Simulation summary

Crystal & System & Method & Remark & Result \\
\hline
S at the coincidence interface of Ir(111) with Ta-terminated WC-type TaN(0001) & most stable site, one solute atom per 1.02 nm², matched at 16:13 surface cells, rotated by 13.9°, TaN strained by 2.7% and 2.7% & r2SCAN & an idealized interface, with no sites tried inside the TaN & shortest S-Ir distance from the solute 2.21 Å; shortest S-Ta distance from the solute 2.32 Å; Bader charge of the S solute -0.69 e; Voronoi volume of the S solute 15.0 Å³ \\
S at the Ir(111)/TiN(001) coincidence interface & lowest-energy site, one solute atom per 1.02 nm², 16:11 surface unit cell match, twist angle 4.3°, TiN strain 3.6% and 0.3% & r2SCAN & an idealized interface, with no sites tried inside the TiN & shortest S-Ir distance from the solute 2.30 Å; shortest S-Ti distance from the solute 2.59 Å; shortest S-N distance from the solute 2.82 Å; Bader charge of the S solute -0.38 e; Voronoi volume of the S solute 14.7 Å³ \\